DFT results

compound, space group, case, method, remark, result
hexagonal gallium(III) nitride, -, "(B_{Ga} + Zn_{Ga}) complex, charge -1, C1 symmetry, local vibrational mode: the 8th highest of 8, in a phonon gap", r²SCAN, -, vibration angle of the defect's B atom with respect to the c-axis 73 deg
beta-trisilicon tetranitride, "P63/m, no. 176", "(C_{N} + C_{Si}) complex, charge -3, C1 symmetry, local vibrational mode: the 2nd highest of 2 found about its light atoms, in a phonon gap", r²SCAN, further local modes may be missing; may lie within the host's longitudinal optical band, inclination to the c axis of the motion of the other atom of the defect's carbon pair 24 deg
4H-carborundum, "P63mc, no. 186", "(C_{i} + N_{i}) complex, 4H polytype, charge -1, C1 symmetry, local vibrational mode: the highest of 7, shared by the defect's N and C", r²SCAN, -, vibration angle of the defect's N atom with respect to the c-axis 75 deg